Computed values

## Cd3 Ga1 In2 P3 Se3 (space group #8)
PET-OMAD-S (machine-learned potential) results
volume: 25.6 Å³/atom

## As1 N4 O4 Sb3 (space group #1)
DFT-PBEsol results
mean electron mass: 0.49 m_e

## SrGa2Te4 (space group Cccm)
PET-OMat-S (machine-learned potential) results
remark: without LO-TO splitting
top optical phonon: 225 cm-1

## VFeF6 (space group R-3), +1% biaxial strain in the (0001) plane
MACE-MPA-0 (machine-learned potential) results
remark: without LO-TO splitting
top optical phonon: 507 cm-1

## Ag1 Cu2 In1 S4 (space group #121)
PET-OMat-S (machine-learned potential) results
volume: 21.0 Å³/atom

## Al1 Co1 Li1 V1 (space group #216), +2.4% biaxial strain in the (001) plane, other dimensions held
hybrid DFT (HSE06) results
mean distance to the nearest neighbour: 2.503 Å
shortest distance from Co to its first shell of neighbours: 2.503 Å
longest distance from Co to its first shell of neighbours: 2.503 Å

## NbRuRhPt (space group Pmmm)
optB88-vdW results
energy of formation: -0.50 eV/atom

## Mg1 N2 Ti1 (space group #166)
DFT-PBEsol results
lowest optical phonon at the zone centre (negative if imaginary): 41.95 cm⁻¹

## Ag1 Hf1 Zr2 (space group #123)
hybrid DFT (HSE06) results
energy of formation: -0.06 eV/atom

## Ga1 Ti3 (space group #63), on the lattice of Ti3Si
DFT-PBEsol results
theoretical band gap: 0.00 eV

## Al1 Ti2 W1 (space group #131)
hybrid DFT (HSE06) results
remark: doubtful: it includes the strain energy of another functional's geometry
energy of formation: -0.09 eV/atom

## Cu2 Ga1 In1 S2 Se2 (space group #42), -2.25% uniaxial strain along [010]
SevenNet-0 (machine-learned potential) results
volume: 21.9 Å³/atom

## Pb2 Se3 (space group #166)
vdW-DF-cx results
density of states within about 0.2 eV of the Fermi level: 0.577 states/eV per atom

## V5WC3 (space group P3m1)
hybrid DFT (HSE06) results
volume: 10.8 Å³/atom

## Hf1 Ni1 Si4 (space group #166)
hybrid DFT (HSE06) results
remark: doubtful: it includes the strain energy of another functional's geometry
energy of formation: -0.36 eV/atom

## C2 Hf3 Si2 Ti1 (space group #156)
PET-OMat-S (machine-learned potential) results
elastic constant C44: 119.6 GPa
Poisson's ratio (Hill average): 0.247
longitudinal speed of sound in a polycrystal: 5.592 km/s
transverse speed of sound in a polycrystal: 3.239 km/s
elastic Debye temperature: 433.9 K

## ordered Sn0.5Ge0.5Se2 (space group #112)
DFT-PBEsol results
elastic Debye temperature: 146.4 K

## Cd4 Mg1 S4 Se1 (space group #82)
DFT-PBEsol results
mean electronic relative permittivity: 6.003
long-wavelength refractive index (mean over directions): 2.450

## Rb2CdF4 (space group I4/mmm)
hybrid DFT (HSE06) results
theoretical band gap: 5.89 eV

## Ag2 Cd1 S4 Sn1 (space group #6)
HSE12s results
theoretical band gap: 0.49 eV

## Ca4In (space group I4/m)
DFT (LDA) results
remark: without LO-TO splitting
top optical phonon: 173 cm-1

## Re1 S3 Se1 W1 (space group #156)
r2SCAN+D3(BJ) results
remark: without LO-TO splitting
top optical phonon: 436 cm-1

## Au2 Ge2 Y1 (space group #139), on the lattice of YPd2Ge2
PET-OMAD-S (machine-learned potential) results
remark: without LO-TO splitting
top optical phonon: 336 cm-1

## Pd5 Pt3 (space group #166)
DFT (r2SCAN) results
volume: 15.0 Å³/atom

## ordered Ge0.5Si0.5C (space group #115), +1.2% biaxial strain in the (001) plane
TM results
volume: 11.2 Å³/atom

## Cl6 Cs1 V1 (space group #216)
EV93 results
remark: doubtful
mean electron mass: 3.59 m_e

## BaCa2Mg (space group Fm-3m)
vdW-DF3-opt2 results
density of states within about 0.2 eV of the Fermi level: 0.779 states/eV per atom

## Au1 Cs1 Rb1 Sb1 (space group #11)
SevenNet-0+D3(BJ) (machine-learned potential) results
remark: doubtful: it relaxed to a cell whose proportions differ from the given one's by over 8%
volume: 37.8 Å³/atom

## Be1 S2 Te1 Zn2 (space group #44)
DFT-PBEsol results
lowest optical phonon at the zone centre (negative if imaginary): 73.70 cm⁻¹
mean lattice thermal conductivity at 300 K: 18.88 W/(m K)
mean lattice thermal conductivity at 300 K with a single isotope of each element: 20.14 W/(m K)

## Ag1 Au3 La2 (space group #25), on the lattice of La2Au3Cu
vdW-DF-C09 results
density of states within about 0.2 eV of the Fermi level: 0.686 states/eV per atom

## Cd1 Hg2 Mg2 Te5 (space group #160)
DFT (r2SCAN) results
lowest optical phonon at the zone centre (negative if imaginary): 17.56 cm⁻¹

## Y2Co2Te (space group P-6m2)
DFT (r2SCAN) results
remark: doubtful
shear modulus (Hill average): 39.91 GPa
Young's modulus (Hill average): 103.1 GPa
elastic constant C11: 131.6 GPa
elastic constant C12: 59.33 GPa
elastic constant C13: 54.21 GPa
elastic constant C33: 145.7 GPa